First-principles data

| compound | case | functional | remark | result |
|---|---|---|---|---|
| reaction Ru(cymene)(tmm)* + O* → Ru(CH2C(CH)CH2)(cymene)* + OH* on Ru(0001) precovered with 5.0 O per nm² | 1.59 nm² cell, cymene: p-cymene, tmm: trimethylenemethane | harmonic transition-state theory on RPBE//rev-vdW-DF2 | may be too fast, as any rise to the separated fragments isn't counted | log10 of the forward rate coefficient in s⁻¹ per surface site at 200 °C, for unit coverages of the reactants 13.0; log10 of the forward rate coefficient in s⁻¹ per surface site at 300 °C, for unit coverages of the reactants 13.1; log10 of the forward rate coefficient in s⁻¹ per surface site at 400 °C, for unit coverages of the reactants 13.1 |
| dissociation of Si$_{3}$H$_{8}$* into SiH$_{3}$SiHSiH$_{3}$* and H* on the Si-terminated Mo$_{3}$Si(110) surface precovered with 8.9 Si atoms/nm² | surface cell area 1.35 nm² | harmonic transition-state theory on optB88-vdW//rev-vdW-DF2 | the same calculation in rev-vdW-DF2 missed its lab check on clean surfaces' barriers; the barrier may be too low, as DFT didn't follow the whole path | decadic logarithm of the forward rate coefficient in s⁻¹ at 200 °C 7.8; decadic logarithm of the forward rate coefficient in s⁻¹ at 300 °C 8.5; decadic logarithm of the forward rate coefficient in s⁻¹ at 400 °C 9.0; log10 k$_{b}$ (s⁻¹ per site, unit coverages) at 300 °C 1.3; log10 of the reaction probability per incident gas molecule at 300 °C -1.9 |
| MoF$_{6}$ + Si → MoF$_{5}$ + SiF reaction with all species adsorbed on Mo(111) | - | harmonic transition-state theory on r2SCAN+rVV10//rev-vdW-DF2 | the same calculation in rev-vdW-DF2 missed its lab check on barriers; the path may rise further; only an estimate, as no saddle converged | log10 of the forward rate coefficient in s⁻¹ per surface site at 200 °C, for unit coverages of the reactants 11.7; log10 of the forward rate coefficient in s⁻¹ per surface site at 300 °C, for unit coverages of the reactants 11.7; log10 of the forward rate coefficient in s⁻¹ per surface site at 400 °C, for unit coverages of the reactants 11.7; log10 k$_{b}$ (s⁻¹ per site, unit coverages) at 300 °C -3.1 |
| reaction Rh(EtCp)(cod)* → Rh(cod)* + (EtCp)* on Rh(111) precovered with 5.7 NH per nm² | 1.57 nm² cell, cod: 1,5-cyclooctadiene | harmonic transition-state theory on r2SCAN+rVV10//rev-vdW-DF2 | the same calculation in rev-vdW-DF2 missed its lab check on clean surfaces' barriers; the saddle is mainly another motion than the bond's breaking; the slab's lower magnetic state isn't used; may be too fast, as any rise to the separated fragments isn't counted | decadic logarithm of the forward rate coefficient in s⁻¹ at 200 °C 3.0; decadic logarithm of the forward rate coefficient in s⁻¹ at 300 °C 4.8; decadic logarithm of the forward rate coefficient in s⁻¹ at 400 °C 6.1 |
| reaction Al(N(CH3)2)(MeCp)* → Al(N(CH3)2)* + (MeCp)* on Al-terminated D023-ZrAl3(110) | - | harmonic transition-state theory on rev-vdW-DF2 | this method missed its lab check on barriers | decadic logarithm of the forward rate coefficient in s⁻¹ at 200 °C 6.4; decadic logarithm of the forward rate coefficient in s⁻¹ at 300 °C 7.5; decadic logarithm of the forward rate coefficient in s⁻¹ at 400 °C 8.3; log10 k$_{b}$ (s⁻¹ per site, unit coverages) at 300 °C 11.0 |
| reaction of adsorbed WOF$_{4}$ with adsorbed Si(CH$_{3}$)$_{3}$ to form adsorbed WOF$_{3}$ and SiF(CH$_{3}$)$_{3}$ on W(110) | - | harmonic transition-state theory on rev-vdW-DF2 | this method missed its lab check on barriers; the path may rise further; a lower minimum lies just before the saddle; only an estimate, as no saddle converged; further bonds break past the saddle | log10 of the forward rate coefficient in s⁻¹ per surface site at 200 °C, for unit coverages of the reactants 1.0; log10 of the forward rate coefficient in s⁻¹ per surface site at 300 °C, for unit coverages of the reactants 3.1; log10 of the forward rate coefficient in s⁻¹ per surface site at 400 °C, for unit coverages of the reactants 4.5 |
| reaction (Cp)* → cyclo[CCHCHCHCH]* + H* on Ni-terminated δ-Ni2Si(100) (axes b < a < c) precovered with 15.3 Si per nm² | surface cell area 1.05 nm² | harmonic transition-state theory on RPBE//rev-vdW-DF2 | the surface itself rearranges; the barrier may be too high, as the path starts above the reactants' lowest state | decadic logarithm of the forward rate coefficient in s⁻¹ at 200 °C 2.0; decadic logarithm of the forward rate coefficient in s⁻¹ at 300 °C 4.1; decadic logarithm of the forward rate coefficient in s⁻¹ at 400 °C 5.7 |
| HfF$_{4}$* + H* -> HfF$_{3}$* + HF* on Hf/N-terminated HfN (100) | - | harmonic transition-state theory on r2SCAN+rVV10//rev-vdW-DF2 | the same calculation in rev-vdW-DF2 missed its lab check on barriers; a lower path, on which other bonds change too, may exist; freeing the products takes more than this barrier; a lower minimum lies just before the saddle; only an estimate, as no saddle converged; a reactant or product has no intact minimum | log10 of the forward rate coefficient in s⁻¹ per surface site at 200 °C, for unit coverages of the reactants -19.2; log10 of the forward rate coefficient in s⁻¹ per surface site at 300 °C, for unit coverages of the reactants -13.4; log10 of the forward rate coefficient in s⁻¹ per surface site at 400 °C, for unit coverages of the reactants -9.3 |
| SiHCH3(ads) → SiCH3(ads) + H(ads) on C54-TiSi2(131) (Si/Ti termination, a < b < c) | - | harmonic transition-state theory on r2SCAN+rVV10//rev-vdW-DF2 | the same calculation in rev-vdW-DF2 missed its lab check on barriers | decadic logarithm of the forward rate coefficient in s⁻¹ at 200 °C 9.9; decadic logarithm of the forward rate coefficient in s⁻¹ at 300 °C 10.5; decadic logarithm of the forward rate coefficient in s⁻¹ at 400 °C 11.0; log10 k$_{b}$ (s⁻¹ per site, unit coverages) at 300 °C 11.0 |
| reaction Ir(CH2CHCHCH2)(Cp)* → Ir(cyclo[CCHCHCHCH])(CH2CHCHCH2)* + H* on Ir(211) precovered with 7.7 CO per nm² | surface cell area 1.82 nm² | harmonic transition-state theory on RPBE//rev-vdW-DF2 | may be too fast, as any rise to the separated fragments isn't counted; the reactant is unbound in this method, so this means little | decadic logarithm of the forward rate coefficient in s⁻¹ at 200 °C 0.9; decadic logarithm of the forward rate coefficient in s⁻¹ at 300 °C 3.0; decadic logarithm of the forward rate coefficient in s⁻¹ at 400 °C 4.5 |
| reaction Ni(acac)* → Ni* + acac* on Al-terminated Ni2Al3(10-11) | acac: acetylacetonate | harmonic transition-state theory on rev-vdW-DF2 | this method missed its lab check on barriers; the barrier may be too low, as DFT didn't follow the whole path; the barrier may be far too high, as the path may not begin at the reactant's lowest pose; an earlier saddle may be higher | decadic logarithm of the forward rate coefficient in s⁻¹ at 200 °C 3.3; decadic logarithm of the forward rate coefficient in s⁻¹ at 300 °C 5.2; decadic logarithm of the forward rate coefficient in s⁻¹ at 400 °C 6.4; log10 k$_{b}$ (s⁻¹ per site, unit coverages) at 300 °C 5.3 |
| the reaction Pt(MeCp)(CH3)3* → Pt(MeCp)(CH3)2* + CH3* on Pt(111) | - | harmonic transition-state theory on r2SCAN+rVV10//rev-vdW-DF2 | the same calculation in rev-vdW-DF2 missed its lab check on barriers; only an estimate, as no saddle converged | decadic logarithm of the forward rate coefficient in s⁻¹ at 200 °C 4.9; decadic logarithm of the forward rate coefficient in s⁻¹ at 300 °C 6.1; decadic logarithm of the forward rate coefficient in s⁻¹ at 400 °C 7.0; log10 of the reaction probability per incident gas molecule at 300 °C 0.0 |
| dissociation of adsorbed SiH$_{3}$N(CH$_{3}$)$_{2}$ into adsorbed N(CH$_{3}$)$_{2}$ and SiH$_{3}$ on Si-terminated NbSi$_{2}$(10$\bar{1}$2) with 9.1 preadsorbed Cl atoms per nm² | surface cell area 1.53 nm² | harmonic transition-state theory on rev-vdW-DF2 | this method missed its lab check on clean surfaces' barriers; the surface itself rearranges; an adsorbed state may be short-lived; the layer has a lower arrangement that the search missed; the layer rearranges into a higher form than its reference, and a lower one may exist; the search may have missed a lower arrangement of the layer; may include a further rebuilding of the surface; may be too fast, as any rise to the separated fragments isn't counted | decadic logarithm of the forward rate coefficient in s⁻¹ at 200 °C -1.9; decadic logarithm of the forward rate coefficient in s⁻¹ at 300 °C 0.1; decadic logarithm of the forward rate coefficient in s⁻¹ at 400 °C 1.5 |
| the reaction H2* → 2 H* on Al-terminated γ-TiAl(110) precovered with 7.3 I per nm² | 1.37 nm² cell | harmonic transition-state theory on rev-vdW-DF2 | this method missed its lab check on clean surfaces' barriers; the surface itself rearranges; the layer rearranges into a lower form than its reference; an adsorbed state may be short-lived; counts from the reactant's rearranged layer; the search may have missed a lower arrangement of the layer; may include a further rebuilding of the surface; the saddle is mainly another motion than the bond's breaking | decadic logarithm of the forward rate coefficient in s⁻¹ at 200 °C 1.8; decadic logarithm of the forward rate coefficient in s⁻¹ at 300 °C 3.3; decadic logarithm of the forward rate coefficient in s⁻¹ at 400 °C 4.3; log10 k$_{b}$ (s⁻¹ per site, unit coverages) at 300 °C -9.9 |
| the reaction CH3I* → CH3* + I* on Ni/Si-terminated NiSi(010) (axes b < a < c) | - | harmonic transition-state theory on RPBE//rev-vdW-DF2 | - | decadic logarithm of the forward rate coefficient in s⁻¹ at 200 °C 3.2; decadic logarithm of the forward rate coefficient in s⁻¹ at 300 °C 4.7; decadic logarithm of the forward rate coefficient in s⁻¹ at 400 °C 5.8; log10 k$_{b}$ (s⁻¹ per site, unit coverages) at 300 °C -8.7; log10 of the reaction probability per incident gas molecule at 300 °C -10.5 |
| decomposition of adsorbed Co(CO)$_{3}$(NO) to adsorbed Co(CO)$_{2}$(NO) and adsorbed CO on the Co(0001) surface | - | harmonic transition-state theory on RPBE//rev-vdW-DF2 | a ligand is bound by another atom than usual; the barrier may be far too high, as the top wasn't joined to the reactant; it probably has a faster way to split; no saddle, as the path falls straight to the products | decadic logarithm of the forward rate coefficient in s⁻¹ at 200 °C 7.1; decadic logarithm of the forward rate coefficient in s⁻¹ at 300 °C 8.1; decadic logarithm of the forward rate coefficient in s⁻¹ at 400 °C 8.7; log10 k$_{b}$ (s⁻¹ per site, unit coverages) at 300 °C 5.8 |
| the reaction Ni(dmap)2* → Ni(dmap)* + dmap* on Al/Ni-terminated NiAl(110) precovered with 7.3 CH3 per nm² | 1.64 nm² cell, dmap: 1-dimethylamino-2-propoxide | harmonic transition-state theory on optB88-vdW//rev-vdW-DF2 | the same calculation in rev-vdW-DF2 missed its lab check on clean surfaces' barriers; only an estimate, as no saddle converged; may be too fast, as any rise to the separated fragments isn't counted; DFT didn't follow the whole path | decadic logarithm of the forward rate coefficient in s⁻¹ at 200 °C -9.0; decadic logarithm of the forward rate coefficient in s⁻¹ at 300 °C -5.2; decadic logarithm of the forward rate coefficient in s⁻¹ at 400 °C -2.6; log10 of the reactive uptake coefficient at 300 °C, excluding site blocking by the layer -14.3 |
| cyclo[CH$_{2}$CH$_{2}$CH$_{2}$CH$_{2}$CHCH]_ads → cyclo[CH$_{2}$CH$_{2}$CH$_{2}$CHCHCH]_ads + H_ads at the Si/Ti-terminated Ti$_{5}$Si$_{3}$(0001) surface | - | harmonic transition-state theory on RPBE//rev-vdW-DF2 | the program warned about an electronic state | decadic logarithm of the forward rate coefficient in s⁻¹ at 200 °C 7.8; decadic logarithm of the forward rate coefficient in s⁻¹ at 300 °C 8.8; decadic logarithm of the forward rate coefficient in s⁻¹ at 400 °C 9.5; log10 k$_{b}$ (s⁻¹ per site, unit coverages) at 300 °C -0.8; log10 of the reaction probability per incident gas molecule at 300 °C -6.7 |
| the reaction Al(C2H5)3F* + RuF4* → Al(C2H5)2F* + Ru(C2H5)F4* on Al/Ru-terminated RuAl(110) | - | harmonic transition-state theory on RPBE//rev-vdW-DF2 | a bond is so stretched that an adsorbate may be little more than its pieces; the barrier may be far too high, as the path may not begin at the reactant's lowest pose; the path's real top is probably higher; only an estimate, as no saddle converged; further bonds break past the saddle | log10 of the forward rate coefficient in s⁻¹ per surface site at 200 °C, for unit coverages of the reactants -7.5; log10 of the forward rate coefficient in s⁻¹ per surface site at 300 °C, for unit coverages of the reactants -3.7; log10 of the forward rate coefficient in s⁻¹ per surface site at 400 °C, for unit coverages of the reactants -1.1 |
| reaction Co(tmeda)Cl2* → Co(CH3N(CH2)CH2CH2N(CH3)CH3)Cl2* + H* on Co/Si-terminated CoSi(100) precovered with 2.6 N(CH3)2 per nm² | 1.56 nm² cell, tmeda: tetramethylethylenediamine | harmonic transition-state theory on rev-vdW-DF2 | this method missed its lab check on clean surfaces' barriers; an adsorbed state may be short-lived; the barrier may be far too high, as the path may not begin at the reactant's lowest pose; may be too fast, as any rise to the separated fragments isn't counted | decadic logarithm of the forward rate coefficient in s⁻¹ at 200 °C -2.4; decadic logarithm of the forward rate coefficient in s⁻¹ at 300 °C 0.3; decadic logarithm of the forward rate coefficient in s⁻¹ at 400 °C 2.3 |
| reaction ScCp3* → Sc(cyclo[CCHCHCHCH])Cp2* + H* on Al/Sc-terminated Al3Sc(111) precovered with 10.3 Sc per nm² | surface cell area 2.03 nm² | harmonic transition-state theory on rev-vdW-DF2 | this method missed its lab check on clean surfaces' barriers; an adsorbed state may be short-lived; it may split as it lands; the barrier may be far too high, as the top wasn't joined to the reactant; no saddle, as the path falls straight to the products; may be too fast, as any rise to the separated fragments isn't counted; further bonds break past the saddle | decadic logarithm of the forward rate coefficient in s⁻¹ at 200 °C 10.2; decadic logarithm of the forward rate coefficient in s⁻¹ at 300 °C 10.9; decadic logarithm of the forward rate coefficient in s⁻¹ at 400 °C 11.4 |
| the reaction SiHCl3* → SiHCl2* + Cl* on Si-terminated CoSi2(111) precovered with 16.1 Si per nm² | 1.12 nm² cell | harmonic transition-state theory on r2SCAN+rVV10//rev-vdW-DF2 | the same calculation in rev-vdW-DF2 missed its lab check on clean surfaces' barriers | decadic logarithm of the forward rate coefficient in s⁻¹ at 200 °C 4.4; decadic logarithm of the forward rate coefficient in s⁻¹ at 300 °C 5.8; decadic logarithm of the forward rate coefficient in s⁻¹ at 400 °C 6.8; log10 k$_{b}$ (s⁻¹ per site, unit coverages) at 300 °C -2.8; log10 of the reaction probability per incident gas molecule at 300 °C -7.2 |
| surface reaction of adsorbed SiH$_{4}$ with adsorbed Cl, giving adsorbed SiH$_{3}$ and HCl, on Si-terminated tetragonal MoSi$_{2}$(112) carrying 4.8 pre-adsorbed Cl per nm² | surface cell area 1.24 nm² | harmonic transition-state theory on rev-vdW-DF2 | this method missed its lab check on clean surfaces' barriers; the surface itself rearranges; the layer rearranges into a higher form than its reference, and a lower one may exist | log10 of the forward rate coefficient in s⁻¹ per surface site at 200 °C, for unit coverages of the reactants -1.9; log10 of the forward rate coefficient in s⁻¹ per surface site at 300 °C, for unit coverages of the reactants 0.5; log10 of the forward rate coefficient in s⁻¹ per surface site at 400 °C, for unit coverages of the reactants 2.2; log10 k$_{b}$ (s⁻¹ per site, unit coverages) at 300 °C 5.4 |
| the reaction cyclo[C(CH3)CH(SiI2)CHCHCH]* → (MeCp)* + SiI2* on Sc/Si-terminated ScSi(010) (axes c < a < b) | - | harmonic transition-state theory on optB88-vdW//rev-vdW-DF2 | the same calculation in rev-vdW-DF2 missed its lab check on barriers; a reactant or product has no intact minimum | decadic logarithm of the forward rate coefficient in s⁻¹ at 200 °C 8.6; decadic logarithm of the forward rate coefficient in s⁻¹ at 300 °C 9.4; decadic logarithm of the forward rate coefficient in s⁻¹ at 400 °C 9.9 |